First-principles data

Within DD-r2SCANH, K2NaInBr4 [P2/m] is found to have a theoretical max. energy gap near E$_{F}$ of 5.030 eV and a theoretical energy separation between the highest filled and lowest empty states of 5.030 eV.
The V$_{Zr}^{×}$ defect (15-fold site) in Zr$_{3}$AuC [Cmcm] (30-atom cell) was studied in DFT (r2SCAN), where its N(E) within ~0.4 eV of E$_{F}$ equals 0.681 states/eV per atom.
The (001) surface of WRu$_{12}$ [Im-3] (3.6 Å film) was studied in PET-OMat-S (machine-learned potential), where its surface energy γ equals 2.61 J m⁻².
Within DFT (r2SCAN), the (110) surface of FeCoNi3 [I4mm] (5.2 Å film) is found to have a surface energy γ of 2.51 J m⁻².
Within hybrid DFT (HSE06), the (110) surface of La$_{4}$AgIn [P4/mmm] (5.5 Å film) is found to have a N(E) within ~0.2 eV of E$_{F}$ of 0.802 states/eV per atom.
Within DFT-PBEsol, Hf$_{4}$Ru$_{3}$Ir [I4/mmm] is found to have a formation energy of -0.78 eV/atom.
Within r2SCAN+SOC, RhAsS [Pmn2$_{1}$] is found to have a formation energy of -0.73 eV/atom.
Within HISS+SOC, LiSbF$_{6}$ [R-3] is found to have a theoretical E$_{gap}$ of 9.03 eV.
Within HSE06+D3(BJ), ordered Hf$_{0.75}$Ti$_{0.25}$S$_{0.75}$Se$_{1.25}$ [Pm] is found to have a theoretical minimum direct energy gap of 0.994 eV and a harmonic average of the effective mass of holes over crystal directions of 0.269 m₀.
The Nb$_{Mo}$ defect (site 3 of 4) in TaMo$_{3}$ [P-1] (1 in 24) was studied in MACE-MPA-0 (machine-learned potential), where its energy of substitution equals 0.04 eV.
Within HISS, ZrRhAu [I4mm] is found to have a theoretical E$_{gap}$ of 0.00 eV.
Na substituting for Pb in PbO2 [Pnma] (1 in 8) was studied in DFT (r2SCAN), where its length of lattice vector a equals 8.064 angstrom, its lattice constant b equals 3.555 angstrom, its c-axis length equals 5.536 angstrom, its average distance from the impurity site to the 7 nearest atoms equals 2.391 angstrom and its volumetric strain based on volume per atom equals -0.795 %.
BaPd$_{2}$Ge [P6$_{3}$/mmc] was studied in PET-OMat-S (machine-learned potential), where its atomic volume equals 24.2 Å3/atom.
Within hybrid DFT (HSE06), the (111) surface of Co$_{6}$BSn$_{2}$ [Fm-3m] (12.9 Å film) is found to have a N(E) within ~0.2 eV of E$_{F}$ of 0.168 states/eV per atom, a near-E$_{F}$ spin polarization of 36.93 % and a maximum spin magnetic moment on a single atom of 1.918 μ_B.
Within r2SCAN+D3(BJ)-ATM, the Ge$_{As}$ defect in KLi$_{2}$As [R-3m] (1 in 16) is found to have an energy of substitution of 2.64 eV.
Within hybrid DFT (HSE06), the V$_{As}^{×}$ defect in Na$_{3}$AlAs$_{2}$ [Ibam] (48-atom cell) is found to have a largest host-atom relaxation distance of 0.346 angstrom.